Within PET-OMat-S (machine-learned potential), Co2Cu in P-3m1, #164 (remark: without LO-TO splitting) is found to have a top zone-centre optical mode of 284 cm-1.

ReSSe3Ti in P3m1, #156 was studied in SevenNet-0 (machine-learned potential) (remark: doubtful: it includes the strain energy of another functional's geometry), where its formation enthalpy equals -0.61 eV atom⁻¹.

AlB2-type titanium diboride was studied in PBE, where its mean density of states in a window of roughly ±0.2 eV centred on EF equals 0.130 states/eV per atom, its Drude plasma energy ħω_p averaged over directions equals 3.601 eV, its free-carrier plasma energy in the ab plane equals 3.699 eV, its Drude plasma frequency for light polarized along c equals 3.396 eV, its (ρλ)_avg over directions equals 22.68 10⁻¹⁶ Ω m² and its bulk resistivity × MFP, basal plane equals 20.87 10⁻¹⁶ Ω m².

ZrCo6Ge3Si3 in P-6m2 was studied in SevenNet-0 (machine-learned potential), where its Hill shear modulus equals 61.16 GPa, its E_Hill equals 166.8 GPa, its stiffness matrix element C11 equals 264.1 GPa, its stiffness matrix element C12 equals 156.8 GPa, its stiffness matrix element C13 equals 146.9 GPa and its stiffness matrix element C33 equals 442.5 GPa.

Within PBE, Cd2Te3Zn in I-4m2, #119 ((001) in-plane biaxial strain of -2%) is found to have a cell length a of 4.466 Å, a unit-cell edge length c of 19.88 Å, a mass density of 5.638 g/cm^3, an average nearest-neighbor distance of 2.756 Å, a minimum distance from Zn to its nearest neighbors of 2.685 Å and a d_max from Zn to its first coordination shell of 2.685 Å.

Within LDA, H2LiN in Fddd, #70 (remark: doubtful: it includes the strain energy of another functional's geometry) is found to have an energy relative to the I-4 phase of 0.35 meV per atom.

Within PBE0, Al3As2P in P3m1, #156 (at 2 GPa) is found to have a calculated smallest valence-to-conduction band gap at the same k-point of 3.793 eV.

Within PBE, Te2SO9 in Cmmm (at 16 GPa) is found to have a mean density of states in a window of roughly ±0.4 eV centred on EF of 0.164 states/eV per atom.